Interstitial Au at the intrinsic stacking fault on (111) in silicon (Si) (Fd-3m) (net charge +1, measured from its minimum-energy position in the bulk) was studied in HSE06 on r2SCAN geometries (VASP) (remark: not checked against measurements), where its segregation energy at a site with 6 silicon neighbours, 0.0 Å from the fault centre equals -0.256 eV.